When monoclinic Ga2Al2NAs3 [Cm, no. 8] (keeping the Ga2Al2NP3 lattice) is calculated with r2SCAN (remark: doubtful: the gap is so narrow that the bands may be crossed or inverted), the calculated band gap is 0.1 eV.